We ran LC-ωPBE-D3(BJ)/SMD//B3LYP-D4 on the aqueous-phase reaction between H2O and Si(OH)2(CH2OH)(OSiH3) forming Si(OH)3(CH2OH) and SiH3(OH) (1 M in pure H2O, no dissociation, no explicit solvent waters) (remark: checked against only a few measurements) and found that its Gibbs free energy of reaction at 25 °C is 8.1 kJ mol⁻¹.
When the aqueous reaction H3PO4 + SiF3(OGa(OH)2(H2O)) → SiF3(OP(O)(OH)2) + Ga(OH)3(H2O) (undissociated molecules at 1 mol/L in pure water, no explicit solvent) is calculated with r²SCAN-D4/SMD//B3LYP-D4 (remark: checked against only a few measurements), the Gibbs free energy of reaction at 25 °C is 45.2 kJ mol⁻¹.
We ran ωB97M-V//r²SCAN+rVV10 on the ligand transfer F* + Zn(acac)2 → acac* + ZnF(acac), which hands acac to a top La atom (originally bonded to 9 F) on (0001)-oriented LaF3 surface (1.33 nm² surface cell) (remark: not checked against measurements) and found that its pre-reaction adsorption energy, negative for a bound state is -2.10 eV, its energy of reaction between the separated reactants and the separated products is 0.60 eV, its energy of the adsorbed products relative to the separated reactants, before desorption is -1.35 eV, its desorption energy (E_des) of the gas-phase product is 1.96 eV and its ΔEr between separated reactants and separated products, surface in its lowest-lying structure found is 0.44 eV.
When the Zn-O bond-breaking reaction between HF and Zn(OH)(H2O)2-OSn(OH)3 in water (model cluster for oxides of In, Ga, Zn or Sn, including IGZO and ITO) (plus 3 explicit H2O, etchant conc. 1 M, route beginning with attachment of the incoming group to the metal) is calculated with r²SCAN-D4/SMD//B3LYP-D4 (remark: this method missed its lab check; includes the metal's uptake of water; the metal may hold too few waters; forms with a further bridge, which can be much lower, were left out), the Gibbs energy change ΔG for forming the prereaction complex from the separated reactants at 25 °C is -119.2 kJ mol⁻¹, the Gibbs energy of activation Δ‡G for TS1 measured from the isolated reactants (formation of the Zn-F bond, 25 °C) is -106.0 kJ mol⁻¹, the ΔG of TS2 vs. separated reactants (Zn–O cleavage, 25 °C) is -82.1 kJ mol⁻¹ and the ΔG of the product complex vs. separated reactants (25 °C) is -101.1 kJ mol⁻¹.
We ran DFT-r2SCAN on an O atom (bonded to 2 Ga and 1 Zn; 3.23 Å from the defect) at an O vacancy (charge 0; the missing O was bonded to 1 Ga and 3 Zn; nearest metals Zn at 1.6 Å, Zn at 1.6 Å, Zn at 1.9 Å, Ga at 2.2 Å and Ga at 3.2 Å) in non-crystalline Ga-Zn oxide of metal composition Ga:Zn = 1:1 (remark: not checked against measurements; a learned potential made the glass; with the core hole its sign may differ) and found that its initial-state chemical shift of the O 1s binding energy from its mean in the defect-free film is -0.46 eV and its initial-state O 1s core-level binding energy shift relative to the same atom in the defect-free structure is -0.14 eV.
When the reaction Ru(dmbd)(CO)3* → Ru(CH3C(CH2)C(CH2)CH2)(CO)3* + H* on Al-terminated RuAl(100) precovered with 1.9 CH3CH(CH2)CH3 per nm² (1.61 nm² cell, dmbd: 2,3-dimethylbutadiene) is calculated with r²SCAN+rVV10//rev-vdW-DF2 (remark: the same calculation in rev-vdW-DF2 missed its lab check on clean surfaces' barriers; any barrier to entering the layer is left out; DFT didn't follow the whole path), the transition-state energy relative to the gas-phase reactant is -0.21 eV.
We ran r²SCAN+rVV10 on the band of the antisymmetric W-F stretch of F bonded to Ru and W (one mode per cell) at the reacting site after the step WF5* → WF4* + F* (earlier: WF6 dissociates at its bond to F) on pristine Ru(0001) slab (cell area 1.0 nm²) (remark: the product may have lower forms) and found that its mean length of the bonds involved in the stretch is 1.939 Å and its Cartesian interatomic force constant along the bond is 15.5 eV/Å².
When an O atom (bonded to 2 In and 2 Zn; 2.92 Å from the defect) at an O vacancy (charge +2; the missing O was bonded to 2 In and 2 Zn; nearest metals In at 2.2 Å, Zn at 2.3 Å, Zn at 2.5 Å, In at 2.7 Å and Zn at 2.9 Å) in non-crystalline In-Zn oxide of metal composition In:Zn = 1:1 is calculated with DFT-r2SCAN (remark: not checked against measurements; a learned potential made the glass; includes a lasting rearrangement of the glass; without the cell's charged background, about 0.2 eV higher per unit of positive charge; with the core hole its sign may differ), the initial-state chemical shift of the O 1s binding energy from its mean in the defect-free film is 0.33 eV and the initial-state O 1s core-level binding energy shift relative to the same atom in the defect-free structure is 0.14 eV.
We ran PBEsol on HSE06 geometries on the fluorine–manganese complex (F_i–Mn_Ga) in GaN (defect charge +1, total spin 1, approximate point group Cs) (remark: may be spin-contaminated) and found that its total net spin on fluorine atoms is 0.01 electrons, its total net spin on gallium atoms is 0.10 electrons, its total net spin on manganese atoms is 2.01 electrons and its total net spin on nitrogen atoms is -0.11 electrons.
We ran DFT-PBEsol on interstitial C at the Σ7 (321)[-111] symmetric tilt grain boundary in bcc W (areal density of 1 C per 0.38 nm² of interface, extension normal to the interface at 0 K, in-plane cell vectors frozen, 60-site bicrystal, minimum width 5.5 Å, interfaces 13 Å apart, strain relative to the C-free bicrystal length, tensile stress positive) and found that its σnn(ε = 13.5%) is 28.9 GPa and its σnn(ε = 15%) is 30.1 GPa.
We ran optB88-vdW//rev-vdW-DF2 on CH3C(CH2)OH on the Al/Cu-terminated η2-CuAl(001) surface, with a the longest and b the shortest cell axis (remark: the same calculation in rev-vdW-DF2 missed its lab check) and found that its adsorption energy (negative values indicate binding) is -1.86 eV and its formation energy (gas-phase references: CH4, H2O, H2) is 1.45 eV.
When the CH3 adsorbate on the Al/Co-terminated CoAl(110) slab with a pre-existing Co adlayer of 17.6 atoms nm⁻² (surface cell area 0.91 nm²) is calculated with rev-vdW-DF2, the Bader net charge Q_ads is -0.37 e, the adsorption-induced work function change is -0.39 eV and the largest harmonic frequency of the adsorbed species is 2846 cm-1.
We ran HSE06 on r²SCAN+rVV10 geometries on ZnO in the NaCl (B1) structure containing 4.17% sodium and 4.17% gallium on the metal sites (fully relaxed, single Zn44Na2Ga2O48 SQS) (remark: not checked against measurements) and found that its ΔEv relative to wurtzite (anion alignment) is 0.02 eV and its ΔCBM vs. wurtzite, anion alignment is 0.25 eV.
We ran HSE06 on r²SCAN geometries on an H atom (neighbours Zn at 1.61 Å (which has 3 O), Zn at 1.68 Å (3 O), Zn at 2.13 Å (5 O); nearest O at 2.50 and 2.54 Å) at an O vacancy with one H 4.0 Å away (charge -1; as H on metal; the missing O was bonded to 4 Zn; the metals nearest to the vacant site are In at 1.9 Å, Zn at 2.0 Å, Zn at 2.0 Å, Zn at 2.0 Å and In at 3.2 Å) in amorphous In-Zn oxide (In:Zn = 1:5) (remark: such values missed their lab check, which had only other elements; a learned potential made the glass; it may ionize in a larger cell; metals trap two of the electrons, and in HSE06 such forms are almost never as stable as charge +1) and found that its ²H quadrupolar coupling constant (C_Q) is 0.091 MHz and its electric field gradient asymmetry parameter is 0.28.
When H_i in a-In-Y-O (In:Y = 5:1) (Fermi energy at EC, chemical potential set by ½H2) is calculated with HSE06 (relaxed in HSE06) (remark: a learned potential made the glass; not checked against measurements; some of its traps are shallow in r2SCAN, and may ionise in a larger cell), the root-mean-square deviation of the formation energy from its site average, charge -1 is 0.32 eV.
When monoclinic (P21/c) Hf0.25Zr0.75O2 with Ga on 12.5% of the cation sites and compensating vacancies on 3.12% of the O sites (stress-free, one quasi-random Zr21Hf7Ga4O62 cell) is calculated with HSE06 on r²SCAN+rVV10 geometries (remark: not checked against measurements; the polar phase is strongly distorted), the offset of the highest occupied level from that of the polar Pca2_1 phase, aligned at the anions is 0.02 eV and the conduction band minimum relative to that of the polar Pca21 phase (aligned at the anions) is -0.10 eV.
When the gas-phase dissociative ionization e⁻ + ScCl3(py) → ScCl3 + pyridine⁺ + 2 e⁻ (py: pyridine) is calculated with ωB97M-V//ωB97X-D3(BJ) (remark: not checked against measurements), the thermochemical threshold Eth(0 K) is 10.84 eV.
When a RuAl(110)/FE-Hf0.5Zr0.5O2(001) (Pca2_1)/RuAl(110) junction at zero bias (short circuit) (thickness 8 cation planes, ordered alloy, CsCl-structured RuAl at the film's in-plane lattice, abrupt single-domain model, polarization from the cubic fluorite reference, 1/2 F per outermost cation added at the top interface, P pointing up, toward the top interface) is calculated with spin-polarized r²SCAN+rVV10 on geometries relaxed without spin (remark: the same calculation in HSE06 missed its lab check), the electron SBH at the interface on the tail side of the polarization vector is 1.69 eV, the electron SBH at the interface on the head side of the polarization vector is 2.18 eV, the Φp (P pointing away from the interface) is 2.91 eV and the p-type SBH (polarization into the interface) is 2.43 eV.
When Al(CH3)2Cl(ads) → Al(CH3)Cl(ads) + CH3(ads) on IrAl(110) (Al/Ir termination, Al precoverage 3.9 nm⁻²) (surface cell area 1.02 nm²) is calculated with rev-vdW-DF2 (remark: the saddle is mainly another motion than the bond's breaking; further bonds break past the saddle), the length of the breaking Al-C bond in the transition state is 2.06 Å, the magnitude of the TS imaginary frequency with the slab atoms held fixed is 106 cm-1, the net atomic Bader charges summed over the adsorbate in the transition state is -0.88 e and the ZPE difference between transition state and initial state is -0.02 eV.
When the tungsten–sulfur complex (WHf–SO) in monoclinic HfO2 (charge 0, spin 1, on the O site with 3 Hf at a mean 2.08 Å, about C1 symmetry, nucleus: Hf with 7 O at 2.04 to 2.26 Å, 3.35 Å from the atom with the most spin) is calculated with PBEsol on HSE06 geometries, the Voronoi spin population of the atom is 0.010 electrons.
We ran r²SCAN+rVV10 on r²SCAN geometries on (10-10) cleavage through a layer of substitutional Sn on Al sites in AlN [P6_3mc] (wurtzite, 1.62 Sn atoms/nm² (1 per 4 primitive surface cells), charge-neutral supercell, cleaved across an interlayer spacing of 1.79 Å, both faces terminated by Al and N) (remark: not checked against measurements; may depend on the slab's thickness) and found that its change in relaxed work of separation per Sn atom (bulk-to-surface segregation energy, negative if embrittling) is -3.30 eV, its relative change in relaxed cleavage energy compared with the pristine crystal is -16.3 % and its relaxed work of separation W_sep (both surfaces combined) is 4.38 J m-2.
We ran DFT-HSE06 on a sulfur-for-oxygen substitution (SO) in monoclinic ZrO2 [P2_1/c] (charge +3, spin 1/2, on the O site with 3 Zr at a mean 2.09 Å, about C1 symmetry, nucleus: O with 3 Zr at 2.06 to 2.17 Å, 2.54 Å from the atom with the most spin) (remark: this charge is never the stable one) and found that its site-projected net spin of p character (PAW sphere) is 0.075 electrons.
We ran ωB97M-V/SMD//B3LYP-D4 on the second intermediate in the aqueous oxidation of the Si-Sb bond of SiH2(OH)-SbH2 (a cluster model of antimony-doped silicon) by H2O2 with NH3 (3 further explicit waters, etchant at 1 mol/L, its parts already together, multistep oxidation; at this point: with the bond broken and a new group on the center) and found that its intrinsic atomic orbital partial charge on the central silicon atom is 1.37 e and its partial charge on the leaving antimony from intrinsic atomic orbital analysis is -0.59 e.
We ran ωB97X-D3(BJ) on gaseous MnCp(CO)(N2) (name: carbonyl(cyclopentadienyl)(dinitrogen)manganese) (remark: a ground state's spin is unsure) and found that its ZPE is 2.763 eV.